Crystal  Case  Functional  Remark  Result
(2×1) Si0.5Ge0.5(100) with one hydrogen atom chemisorbed on each atom of the surface dimers  etch step (*Ge)(*Si)(*SiH)GeF + HF(g) + H2O(g) → (*Si)(*SiH)GeF2 + *GeH + H2O(g) (HF breaking the Ge-Ge back bond, with H2O as the proton's relay), reacting Ge with initial Ge–F 1.77 Å, Ge–Si 2.40 and 2.47 Å and Ge–Ge 2.44 Å, 2.44 Å bond cleaved, 1.22 nm² supercell  rev-vdW-DF2//r2SCAN+rVV10  not checked against measurements; one random arrangement of the alloy  co-adsorption energy of both molecules before reaction (negative if bound) -1.00 eV; reaction energy (from the separated reactants to the separated products) 0.19 eV; reaction energy (from the separated reactants to the adsorbed products, before desorption) -0.16 eV; desorption energy of the gaseous product 0.35 eV
elementary step *Hf(NH)F → *Hf(HF)N on the Hf/N-terminated (100) surface of HfN  -  harmonic transition-state theory on r2SCAN+rVV10//rev-vdW-DF2  the same calculation in rev-vdW-DF2 missed its lab check on barriers; probably too high; no saddle, and the path may rise further; a reactant or product has no intact minimum  log10 of the forward rate constant in s⁻¹ (200 °C) -20.0; log10 of the forward rate constant in s⁻¹ (300 °C) -13.9; log10 of the forward rate constant in s⁻¹ (400 °C) -9.7